1. MoP2 in C2/m: DFT (r2SCAN) lowest optical phonon at the zone centre (negative if imaginary) 187.8 cm⁻¹
2. C40 TaGe2: hybrid DFT (HSE06) energy of formation -0.28 eV/atom
3. cadmium mercury zinc telluride CdHg2ZnTe4 in Cm, monoclinic: DFT (r2SCAN) hole mass (harmonic mean over directions) 0.089 m_e
4. AlBAs2 in P-4m2, tetragonal, under biaxial strain of -0.75% in the (001) plane: DFT-PBEsol lowest optical phonon at the zone centre (negative if imaginary) 68.84 cm⁻¹